DFT results

Crystal & Symmetry & System & Theory & Defect's donor level, below the conduction-band bottom [eV] & Defect's acceptor level, above the valence-band top [eV] & Defect's deepest level, from the nearer band edge [eV] & Formation energy of interstitial H⁺ at the valence-band top [eV] \\
\hline
Mo₃Nb₄Cs₄O₁₄ & P6̄ & Hᵢ center & r²SCAN, against HSE06's band edges & 1.41 & 0.36 & 0.36 & 2.04 \\